orthorhombic SeO2 (P2_12_12_1), mobile holes (h⁺) / r²SCAN+SOC (remark: The holes are so heavy that they may hop rather than move in bands, which the calculation assumes) / maximum S²σ/τ at 300 K 29 ×10¹⁰ W/(m K² s) / maximum S²σ/τ at 600 K 38 ×10¹⁰ W/(m K² s) / maximum S²σ/τ at 900 K 37 ×10¹⁰ W/(m K² s)
orthorhombic Ru2Y3Ge3 (Cmcm) / r²SCAN / ω_p (E ∥ a) 2.8 eV / plasma frequency along the b axis 1.8 eV / plasma frequency ω_p along c 1.8 eV